Calculated properties

Calculations on the (1-11) facet of MnSnF₄ [P-1] with r2SCAN+U yield a surface energy of 0.3 J/m².